| Compound | Symmetry | System | Functional | Remark | Result | measured |
|---|---|---|---|---|---|---|
| Bi2Se3 | P-3m1 | - | PBEsol on HSE06 bands+SOC | - | spherically averaged electron mobility μn (300 K) 429.6 cm2/V·s; electron mobility in the ab plane at 300 K 540.1 cm2/V·s; μe,∥c (300 K) 208.4 cm2/V·s; hole mobility μh at 300 K (averaged over directions) 129.5 cm2/V·s; basal-plane hole mobility at 300 K 140.0 cm2/V·s; c-axis hole mobility at 300 K 108.6 cm2/V·s | Bi2Se3 (R-3m): electron mobility 809 cm²/(V s) (single crystal, 2.1e+19 carriers per cm³, in the basal plane, 300 K, Hall mobility, n-type), hole mobility 400 cm²/(V s) (298 K), hole mobility 40 cm²/(V s); Bi2Se3 (rhombohedral, R-3m): electron mobility 600 cm²/(V s) (300 K); Bi2Se3 (tetradymite type, R-3m): electron mobility 600 cm²/(V s) (maximum reported value) |
| Al2SeS | R3m | - | PBEsol on HSE06 bands+SOC | - | spherically averaged electron mobility μn (300 K) 122.0 cm2/V·s; electron mobility in the ab plane at 300 K 129.5 cm2/V·s; μe,∥c (300 K) 106.8 cm2/V·s; hole mobility μh at 300 K (averaged over directions) 37.66 cm2/V·s; basal-plane hole mobility at 300 K 6.940 cm2/V·s; c-axis hole mobility at 300 K 99.09 cm2/V·s | - |
| In2AlN3 | P-3m1 | - | PBEsol on HSE06 bands+SOC | - | spherically averaged electron mobility μn (300 K) 1317 cm2/V·s; electron mobility in the ab plane at 300 K 1262 cm2/V·s; μe,∥c (300 K) 1428 cm2/V·s; mean electron mobility in the plane of strain at 300 K 1262 cm2/V·s; out-of-plane electron mobility at 300 K under in-plane strain 1428 cm2/V·s; hole mobility μh at 300 K (averaged over directions) 70.18 cm2/V·s | - |
| Na2MgCdAs2 | P-4m2 | - | PBEsol on HSE06 bands+SOC | - | spherically averaged electron mobility μn (300 K) 1002 cm2/V·s; electron mobility in the ab plane at 300 K 1047 cm2/V·s; μe,∥c (300 K) 910.7 cm2/V·s; hole mobility μh at 300 K (averaged over directions) 56.59 cm2/V·s; basal-plane hole mobility at 300 K 73.68 cm2/V·s; c-axis hole mobility at 300 K 22.41 cm2/V·s | - |
| ScGaAl2N4 | Cmmm | -1.2% uniaxial strain along [100] | PBEsol on HSE06 bands+SOC | - | spherically averaged electron mobility μn (300 K) 234.8 cm2/V·s; electron mobility μe in the loading direction at T = 300 K 337.2 cm2/V·s; mean electron mobility transverse to the applied stress at 300 K 183.6 cm2/V·s; hole mobility μh at 300 K (averaged over directions) 114.0 cm2/V·s; longitudinal hole mobility μh (along the stress, T = 300 K) 214.1 cm2/V·s; average μh normal to the stress axis at 300 K 63.95 cm2/V·s | - |
| Al3As2Sb | I-4m2 | -1.5% biaxial strain in the (001) plane | PBEsol on HSE06 bands+SOC | - | spherically averaged electron mobility μn (300 K) 506.7 cm2/V·s; mean electron mobility in the plane of strain at 300 K 436.9 cm2/V·s; out-of-plane electron mobility at 300 K under in-plane strain 646.4 cm2/V·s; hole mobility μh at 300 K (averaged over directions) 717.0 cm2/V·s; average μh in the strain plane at 300 K 863.4 cm2/V·s; hole mobility μh normal to the plane of strain at 300 K 424.2 cm2/V·s | - |
| SrCdSbH | P3m1 | - | PBEsol on HSE06 bands+SOC | - | spherically averaged electron mobility μn (300 K) 165.0 cm2/V·s; electron mobility in the ab plane at 300 K 199.1 cm2/V·s; μe,∥c (300 K) 96.72 cm2/V·s; hole mobility μh at 300 K (averaged over directions) 244.0 cm2/V·s; basal-plane hole mobility at 300 K 330.4 cm2/V·s; c-axis hole mobility at 300 K 71.15 cm2/V·s | - |
| ScInGa2N4 | P2/m | +3% uniaxial strain along [001] | PBEsol on HSE06 bands+SOC | doubtful | spherically averaged electron mobility μn (300 K) 293.6 cm2/V·s; electron mobility μe in the loading direction at T = 300 K 328.9 cm2/V·s; mean electron mobility transverse to the applied stress at 300 K 276.0 cm2/V·s; hole mobility μh at 300 K (averaged over directions) 74.33 cm2/V·s; longitudinal hole mobility μh (along the stress, T = 300 K) 66.62 cm2/V·s; average μh normal to the stress axis at 300 K 78.18 cm2/V·s | - |
| InAlP2 | P3m1 | - | PBEsol on HSE06 bands+SOC | - | spherically averaged electron mobility μn (300 K) 165.5 cm2/V·s; electron mobility in the ab plane at 300 K 165.9 cm2/V·s; μe,∥c (300 K) 164.6 cm2/V·s; electron mobility μe in the loading direction at T = 300 K 164.6 cm2/V·s; mean electron mobility transverse to the applied stress at 300 K 165.9 cm2/V·s; hole mobility μh at 300 K (averaged over directions) 148.3 cm2/V·s | Al0.5In0.5P (alloy, F-43m): electron mobility 400 cm²/(V s) (1e+17 carriers per cm³, 300 K, n-type, Se-doped) |
| InAlN2 | R-3m | +0.8% biaxial strain in the (11-20) plane | PBEsol on HSE06 bands+SOC | - | spherically averaged electron mobility μn (300 K) 1138 cm2/V·s; mean electron mobility in the plane of strain at 300 K 1175 cm2/V·s; out-of-plane electron mobility at 300 K under in-plane strain 1065 cm2/V·s; hole mobility μh at 300 K (averaged over directions) 62.12 cm2/V·s; average μh in the strain plane at 300 K 68.29 cm2/V·s; hole mobility μh normal to the plane of strain at 300 K 49.79 cm2/V·s | - |
| Ga3AlN4 | P-43m | -0.8% uniaxial strain along [001] | PBEsol on HSE06 bands+SOC | - | spherically averaged electron mobility μn (300 K) 1340 cm2/V·s; electron mobility μe in the loading direction at T = 300 K 1340 cm2/V·s; mean electron mobility transverse to the applied stress at 300 K 1340 cm2/V·s | Al0.25Ga0.75N (alloy, amorphous): electron mobility 63.1 cm²/(V s) (film, 4.6e+10 carriers per cm³, Hall mobility, undoped, pulsed laser deposited) |
| BeZn2SeTe2 | P3m1 | - | PBEsol on HSE06 bands+SOC | - | spherically averaged electron mobility μn (300 K) 736.2 cm2/V·s; electron mobility in the ab plane at 300 K 715.8 cm2/V·s; μe,∥c (300 K) 777.2 cm2/V·s; hole mobility μh at 300 K (averaged over directions) 182.5 cm2/V·s; basal-plane hole mobility at 300 K 253.4 cm2/V·s; c-axis hole mobility at 300 K 40.87 cm2/V·s | - |
| NaLiBe2As2 | P-3m1 | - | PBEsol on HSE06 bands+SOC | - | spherically averaged electron mobility μn (300 K) 61.34 cm2/V·s; electron mobility in the ab plane at 300 K 50.81 cm2/V·s; μe,∥c (300 K) 82.40 cm2/V·s; hole mobility μh at 300 K (averaged over directions) 93.39 cm2/V·s; basal-plane hole mobility at 300 K 135.5 cm2/V·s; c-axis hole mobility at 300 K 9.234 cm2/V·s | - |
| TaRuSb | F-43m | - | PBEsol on HSE06 bands+SOC | - | spherically averaged electron mobility μn (300 K) 374.8 cm2/V·s; electron mobility μe in the loading direction at T = 300 K 374.8 cm2/V·s; mean electron mobility transverse to the applied stress at 300 K 374.8 cm2/V·s; hole mobility μh at 300 K (averaged over directions) 117.7 cm2/V·s; longitudinal hole mobility μh (along the stress, T = 300 K) 117.7 cm2/V·s; average μh normal to the stress axis at 300 K 117.7 cm2/V·s | - |
| ZrSiC2 | P3m1 | +2.4% biaxial strain in the (0001) plane | PBEsol on HSE06 bands+SOC | - | spherically averaged electron mobility μn (300 K) 600.7 cm2/V·s; mean electron mobility in the plane of strain at 300 K 887.1 cm2/V·s; out-of-plane electron mobility at 300 K under in-plane strain 28.01 cm2/V·s; hole mobility μh at 300 K (averaged over directions) 485.3 cm2/V·s; average μh in the strain plane at 300 K 606.5 cm2/V·s; hole mobility μh normal to the plane of strain at 300 K 243.0 cm2/V·s | - |
| Ga4NP3 | P-4m2 | - | PBEsol on HSE06 bands+SOC | - | spherically averaged electron mobility μn (300 K) 1437 cm2/V·s; electron mobility in the ab plane at 300 K 1318 cm2/V·s; μe,∥c (300 K) 1675 cm2/V·s; hole mobility μh at 300 K (averaged over directions) 204.0 cm2/V·s; basal-plane hole mobility at 300 K 228.6 cm2/V·s; c-axis hole mobility at 300 K 154.6 cm2/V·s | - |
| GeSi7 | I-42m | +1% biaxial strain in the (001) plane | PBEsol on HSE06 bands+SOC | doubtful | spherically averaged electron mobility μn (300 K) 2035 cm2/V·s; mean electron mobility in the plane of strain at 300 K 2824 cm2/V·s; out-of-plane electron mobility at 300 K under in-plane strain 456.5 cm2/V·s; hole mobility μh at 300 K (averaged over directions) 2445 cm2/V·s; average μh in the strain plane at 300 K 2324 cm2/V·s; hole mobility μh normal to the plane of strain at 300 K 2687 cm2/V·s | - |
| GaAlN2 | I-42d | +2.4% biaxial strain in the (100) plane | PBEsol on HSE06 bands+SOC | - | spherically averaged electron mobility μn (300 K) 1042 cm2/V·s; mean electron mobility in the plane of strain at 300 K 1032 cm2/V·s; out-of-plane electron mobility at 300 K under in-plane strain 1060 cm2/V·s; hole mobility μh at 300 K (averaged over directions) 81.93 cm2/V·s; hole mobility μh normal to the plane of strain at 300 K 119.2 cm2/V·s | Al0.5Ga0.5N (alloy, P63mc): electron mobility 74 cm²/(V s) (film, 4.4e+18 carriers per cm³, n-type, Si-In co-doped); Al0.5Ga0.5N (alloy, wurtzite, P63mc): hole mobility 2.7 cm²/(V s) (film, 2.2e+17 carriers per cm³, p-type, Mg-doped, on AlN/sapphire template) |
| MgZnS2 | P-4m2 | - | PBEsol on HSE06 bands+SOC | - | spherically averaged electron mobility μn (300 K) 305.2 cm2/V·s; electron mobility in the ab plane at 300 K 307.7 cm2/V·s; μe,∥c (300 K) 300.4 cm2/V·s; hole mobility μh at 300 K (averaged over directions) 19.11 cm2/V·s; basal-plane hole mobility at 300 K 19.48 cm2/V·s; c-axis hole mobility at 300 K 18.35 cm2/V·s | - |
| AlN | F-43m | +4.5% uniaxial strain along [001] | PBEsol on HSE06 bands+SOC | - | spherically averaged electron mobility μn (300 K) 725.7 cm2/V·s; electron mobility μe in the loading direction at T = 300 K 790.0 cm2/V·s; mean electron mobility transverse to the applied stress at 300 K 693.5 cm2/V·s; hole mobility μh at 300 K (averaged over directions) 48.76 cm2/V·s; longitudinal hole mobility μh (along the stress, T = 300 K) 29.98 cm2/V·s; average μh normal to the stress axis at 300 K 58.14 cm2/V·s | unstrained AlN (P63mc): electron mobility 426 cm²/(V s), hole mobility 14 cm²/(V s) (298 K) |
| wurtzite ZnTe | P63mc | +5.4% shear strain between [1-100] and [11-20] | PBEsol on HSE06 bands+SOC | - | spherically averaged electron mobility μn (300 K) 1251 cm2/V·s; hole mobility μh at 300 K (averaged over directions) 197.1 cm2/V·s | unstrained ZnTe (F-43m): electron mobility 330 cm²/(V s) (300 K, highest reported), hole mobility 100 cm²/(V s) (298 K) |
| zinc blende magnesium selenide | - | - | PBEsol on HSE06 bands+SOC | - | spherically averaged electron mobility μn (300 K) 316.6 cm2/V·s; mean electron mobility in the plane of strain at 300 K 316.6 cm2/V·s; out-of-plane electron mobility at 300 K under in-plane strain 316.6 cm2/V·s | - |
| Sc3GaN4 | Pmmm | +1.6% biaxial strain in the (010) plane | PBEsol on HSE06 bands+SOC | - | spherically averaged electron mobility μn (300 K) 349.0 cm2/V·s; mean electron mobility in the plane of strain at 300 K 476.4 cm2/V·s; out-of-plane electron mobility at 300 K under in-plane strain 94.09 cm2/V·s | - |
| Zn2GeSiN4 | I-4 | -2% biaxial strain in the (001) plane | PBEsol on HSE06 bands+SOC | - | spherically averaged electron mobility μn (300 K) 679.2 cm2/V·s; mean electron mobility in the plane of strain at 300 K 675.4 cm2/V·s; out-of-plane electron mobility at 300 K under in-plane strain 686.8 cm2/V·s | - |
| Ge3Si5 | P-4m2 | +2.4% biaxial strain in the (110) plane | PBEsol on HSE06 bands+SOC | - | spherically averaged electron mobility μn (300 K) 1331 cm2/V·s; mean electron mobility in the plane of strain at 300 K 1863 cm2/V·s; out-of-plane electron mobility at 300 K under in-plane strain 265.4 cm2/V·s; hole mobility μh at 300 K (averaged over directions) 10250 cm2/V·s; average μh in the strain plane at 300 K 9052 cm2/V·s; hole mobility μh normal to the plane of strain at 300 K 12660 cm2/V·s | - |
| MgZnTe2 | P-4m2 | - | PBEsol on HSE06 bands+SOC | - | spherically averaged electron mobility μn (300 K) 600.8 cm2/V·s; electron mobility in the ab plane at 300 K 607.6 cm2/V·s; μe,∥c (300 K) 587.1 cm2/V·s; mean electron mobility in the plane of strain at 300 K 597.4 cm2/V·s; out-of-plane electron mobility at 300 K under in-plane strain 607.6 cm2/V·s; hole mobility μh at 300 K (averaged over directions) 59.34 cm2/V·s | - |
| B4 zinc monoxide | - | +1.6% biaxial strain in the (11-20) plane | PBEsol on HSE06 bands+SOC | - | spherically averaged electron mobility μn (300 K) 366.4 cm2/V·s; mean electron mobility in the plane of strain at 300 K 361.8 cm2/V·s; out-of-plane electron mobility at 300 K under in-plane strain 375.6 cm2/V·s | ZnO (P63mc): electron mobility 190 cm²/(V s) (9e+16 carriers per cm³, 298 K, Hall mobility, n-type, before plasma treatment, van der Pauw) |
| As2SSe2 | R-3m | - | PBEsol on HSE06 bands+SOC | - | spherically averaged electron mobility μn (300 K) 473.3 cm2/V·s; electron mobility in the ab plane at 300 K 603.8 cm2/V·s; μe,∥c (300 K) 212.3 cm2/V·s; mean electron mobility in the plane of strain at 300 K 603.8 cm2/V·s; out-of-plane electron mobility at 300 K under in-plane strain 212.3 cm2/V·s; hole mobility μh at 300 K (averaged over directions) 117.5 cm2/V·s | - |
| Ca4PSbO | I4mm | - | PBEsol on HSE06 bands+SOC | - | spherically averaged electron mobility μn (300 K) 113.0 cm2/V·s; electron mobility in the ab plane at 300 K 141.0 cm2/V·s; μe,∥c (300 K) 57.00 cm2/V·s; hole mobility μh at 300 K (averaged over directions) 63.79 cm2/V·s; basal-plane hole mobility at 300 K 81.47 cm2/V·s; c-axis hole mobility at 300 K 28.44 cm2/V·s | - |
| AlBN2 | P3m1 | at 2 GPa | PBEsol on HSE06 bands+SOC | - | spherically averaged electron mobility μn (300 K) 146.1 cm2/V·s; electron mobility in the ab plane at 300 K 103.3 cm2/V·s; μe,∥c (300 K) 231.6 cm2/V·s | - |
| NaGeAs | P3m1 | - | PBEsol on HSE06 bands+SOC | - | spherically averaged electron mobility μn (300 K) 277.4 cm2/V·s; electron mobility in the ab plane at 300 K 325.9 cm2/V·s; μe,∥c (300 K) 180.3 cm2/V·s; hole mobility μh at 300 K (averaged over directions) 50.12 cm2/V·s; basal-plane hole mobility at 300 K 8.510 cm2/V·s; c-axis hole mobility at 300 K 133.3 cm2/V·s | - |
| InGa2AlAs4 | P-4m2 | - | PBEsol on HSE06 bands+SOC | - | spherically averaged electron mobility μn (300 K) 6192 cm2/V·s; electron mobility in the ab plane at 300 K 6121 cm2/V·s; μe,∥c (300 K) 6333 cm2/V·s; hole mobility μh at 300 K (averaged over directions) 329.4 cm2/V·s; basal-plane hole mobility at 300 K 359.2 cm2/V·s; c-axis hole mobility at 300 K 270.0 cm2/V·s | - |